Simulation summary

4H-SiC (space group P63mc), F on C's site next to Ti on Si's site, 4H polytype, charge 0, spin 1/2, on the hexagonal site of Si and the quasi-cubic site of C, about Cs symmetry, nucleus: C with 4 Si at 1.89 to 1.93 Å, 3.48 Å from the atom with the most spin, mean of 2 alike; HSE; smallest-magnitude principal component of the carbon-13 HFC tensor: 23.7 MHz; ¹³C hyperfine tensor eigenvalue with the second-largest absolute value: 24.0 MHz; largest-magnitude principal value of the ¹³C hyperfine tensor: 32.4 MHz; core-polarization contribution to the ¹³C isotropic hyperfine coupling constant: -2.21 MHz
cubic C (space group Fd-3m), divacancy (VC–VC), charge -1, spin 1/2, about Cs symmetry, nucleus: C with 4 C at 1.54 to 1.55 Å, 2.46 Å from the atom with the most spin, mean of 4 alike; HSE (remark: may be spin-contaminated); smallest-magnitude principal component of the carbon-13 HFC tensor: 23.8 MHz; ¹³C hyperfine tensor eigenvalue with the second-largest absolute value: 24.2 MHz; largest-magnitude principal value of the ¹³C hyperfine tensor: 34.6 MHz; core-polarization contribution to the ¹³C isotropic hyperfine coupling constant: -3.19 MHz